DFT results

crystal	space group	case	experiment	theory	remark	result
rhombohedral Bi2Te3	R-3m	nanosheet, 3 monolayers	Bi2Te3 (R-3m): electron affinity 5.2 eV	HSE06 hybrid DFT	-	EA 4.4 eV
tetragonal Pd15CuIn4	P4/mmm	-	-	r2SCAN meta-GGA	-	density of states within about 0.4 eV of the Fermi energy 0.743 states/eV per atom
orthorhombic TlCrO2Cl2	Pmm2	nanosheet, 2 monolayers	-	LDA+U	-	largest single-site spin moment (m_max) 2.958 Bohr magnetons
NbNi2Sn	Fm-3m	(110) surface, 8.7 Å film	-	DFT (PBEsol)	-	E_vac − EF 4.6 eV
tetragonal YAuBi2	P4/mmm	Y_Bi[0], periodic cell with 32 atoms	-	DFT (PBEsol)	-	density of states within about 0.4 eV of the Fermi energy 0.452 states/eV per atom
Zr4SnC2As	P-6m2	P substituting for As, 1 in 4	-	BEEF-vdW	-	density of states within about 0.4 eV of the Fermi energy 0.362 states/eV per atom
monoclinic Ca2LaSbO6(001) surface	P2_1/c	film 12.3 angstroms in thickness	-	HSE06 hybrid DFT	doubtful: the cells may differ in a second way, such as a distortion that only some of them made, so their differences needn't come from the stated change	calculated band gap 3.9 eV
orthorhombic PdAg3(100) surface	Pmmn	film 11.6 angstroms in thickness	-	r2SCAN+SOC	-	specific surface energy 1.0 J/m^2
monoclinic In5Ga2P2As5	Cm	S_P (next to 1 Ga and 3 In), 1-in-6 replacement	-	optPBE-vdW	doubtful: it includes the strain energy of another functional's geometry	substitutional energy -0.3 eV
tetragonal LaRhAgGa2(100) surface	P4/nmm	film 8.6 angstroms in thickness	-	DFT (PBEsol)	-	specific surface energy 1.2 J/m^2
Rh5Al	-	thin film exposing the (101) face, slab thickness ca. 11 Å, Miller indices {331} in the underlying cubic lattice, Cu substitution at the outermost Rh positions	-	HSE06 hybrid DFT	-	calculated band gap 0.0 eV
Sc2ZrAl6	P6/mmm	(10-10) surface, 6.6 Å film	-	PET-MAD-S 1.6 (machine-learned potential)	-	specific surface energy 1.3 J/m^2
KNO2	P21/c	(010) surface, 14.3 Å film	-	r2SCAN meta-GGA	-	ionization potential 5.3 eV
Cu5Sb	-	(010) film, about 8 Å thick	-	DFT (PBEsol)	-	E_vac − EF 4.5 eV
Ti2Mo3Si4	P21/c	(100) surface, 12.3 Å film	-	DFT-LDA	-	E_vac − EF 4.9 eV
orthorhombic Zr2TiN(100) surface	Immm	film 8.2 angstroms in thickness	-	r2SCAN meta-GGA	-	calculated band gap 0.0 eV